Calculated properties

With PBEsol, we obtain for a single Ag adatom at a B step (with a triangular microfacet) of Hf(0001) (remark: the same calculation in r2SCAN+rVV10 missed its lab check on barriers) an Ea for hopping on the upper terrace of 0.103 eV, a hopping activation energy along the base of the step of 0.291 eV, an E_hop for descent over the step (from the upper edge) of 0.702 eV, an EES (hopping), descent saddle relative to terrace saddle of 0.674 eV, a step-descent barrier by exchange, from the upper step edge of 0.675 eV and an additional step-edge barrier for exchange descent, taken as descent saddle energy minus terrace saddle energy of 0.648 eV. Calculations on an isolated Sb adatom at the B-type step (triangular microfacet) on Ag(111) with r2SCAN+rVV10 (remark: this method missed its lab check on barriers) yield an Ea for hopping on the upper terrace of 0.038 eV, a hopping activation energy along the base of the step of 0.419 eV, an E_hop for descent over the step (from the upper edge) of 0.677 eV, an EES (hopping), descent saddle relative to terrace saddle of 0.639 eV, a step-descent barrier by exchange, from the upper step edge of 0.081 eV and an additional step-edge barrier for exchange descent, taken as descent saddle energy minus terrace saddle energy of 0.043 eV. With RPBE, we obtain for an isolated Bi adatom at the B-type step (triangular microfacet) on Ru(0001) (remark: the same calculation in r2SCAN+rVV10 missed its lab check on barriers) an Ea for hopping on the upper terrace of 0.159 eV, a hopping activation energy along the base of the step of 0.399 eV, an E_hop for descent over the step (from the upper edge) of 0.593 eV, an EES (hopping), descent saddle relative to terrace saddle of 0.492 eV, a step-descent barrier by exchange, from the upper step edge of 1.050 eV and an additional step-edge barrier for exchange descent, taken as descent saddle energy minus terrace saddle energy of 0.949 eV. Calculations on a lone Ag adatom at a step of V(110) whose edge runs along a close-packed row with r2SCAN+rVV10 (remark: this method missed its lab check on barriers; the program warned about an electronic state) yield an Ea for hopping on the upper terrace of 0.152 eV, an E_hop for descent over the step (from the upper edge) of 0.924 eV, a step-descent barrier by exchange, from the upper step edge of 0.452 eV and an additional step-edge barrier for exchange descent, taken as descent saddle energy minus terrace saddle energy of 0.362 eV. With PBEsol, we obtain for a lone Sn adatom at a square-microfaceted A step on Re(0001) (remark: the same calculation in r2SCAN+rVV10 missed its lab check on barriers) an Ea for hopping on the upper terrace of 0.031 eV, a hopping activation energy along the base of the step of 0.580 eV, an E_hop for descent over the step (from the upper edge) of 0.230 eV, an EES (hopping), descent saddle relative to terrace saddle of 0.307 eV, a step-descent barrier by exchange, from the upper step edge of 0.614 eV and an additional step-edge barrier for exchange descent, taken as descent saddle energy minus terrace saddle energy of 0.692 eV. Calculations on a lone Ag adatom at a square-microfaceted A step on Al(111) with RPBE (remark: the same calculation in r2SCAN+rVV10 missed its lab check on barriers) yield an Ea for hopping on the upper terrace of 0.089 eV, a hopping activation energy along the base of the step of 0.290 eV, an E_hop for descent over the step (from the upper edge) of 0.082 eV, an EES (hopping), descent saddle relative to terrace saddle of -0.084 eV, a step-descent barrier by exchange, from the upper step edge of 0.106 eV and an additional step-edge barrier for exchange descent, taken as descent saddle energy minus terrace saddle energy of -0.061 eV. With PBEsol, we obtain for a lone Cu adatom at a square-microfaceted A step on Au(111) (remark: the same calculation in r2SCAN+rVV10 missed its lab check on barriers) an Ea for hopping on the upper terrace of 0.125 eV, a hopping activation energy along the base of the step of 0.622 eV, an E_hop for descent over the step (from the upper edge) of 0.421 eV, an EES (hopping), descent saddle relative to terrace saddle of 0.227 eV, a step-descent barrier by exchange, from the upper step edge of 0.213 eV and an additional step-edge barrier for exchange descent, taken as descent saddle energy minus terrace saddle energy of 0.019 eV. Calculations on a single Nb adatom at a B step (with a triangular microfacet) of Pt(111) with PBEsol (remark: the same calculation in r2SCAN+rVV10 missed its lab check on barriers; the adatom is metastable, as it's lower once it enters or rearranges the surface) yield an Ea for hopping on the upper terrace of 0.207 eV, a hopping activation energy along the base of the step of 0.667 eV, an E_hop for descent over the step (from the upper edge) of 0.881 eV, an EES (hopping), descent saddle relative to terrace saddle of 0.899 eV, a step-descent barrier by exchange, from the upper step edge of 0.088 eV and an additional step-edge barrier for exchange descent, taken as descent saddle energy minus terrace saddle energy of 0.105 eV.